DFT results

crystal  system  theory  remark  result
interstitial H at the Pt(110)/β-Ga2O3(100) interface  incorporated dose: 1.89x10^14 at/cm2  HSE06  a lone dopant may differ; an idealized interface; the same calculation in r2SCAN failed its lab check on Si and Ge  electron SBH 0.80 eV; Schottky barrier height for holes 3.39 eV
film of MgCu2-type ScNi2(100) on rhombohedral ScAlCO(01-12)  -  r²SCAN+rVV10  this method failed a lab check: work of separation  work per unit area to separate the interface into two free surfaces 2.34 J/m2